Simulation summary

formula	case	functional	remark	(+1/-1) charge transition level below the CBM [eV]
N_O in a-InGaZnO4 (cooling rate 3 K/ps)	on O site, pre-defect bond distances to Ga/In/In = 1.84/2.06/2.12 Å	DFT-r2SCAN	a learned potential made the glass; not checked against measurements, and a related check on crystals missed; the RPA puts such levels lower in energy; one site in one model	0.75